hexagonal Tb(0001) contact on hexagonal Si3N4(0001), coincidence cell 2 by r2SCAN+rVV10 with HSE06 band edges (remark: this method failed a lab check: a barrier's change between two metals on one substrate; 4f levels left out) -> n-SBH 3.85 eV, p-SBH 1.94 eV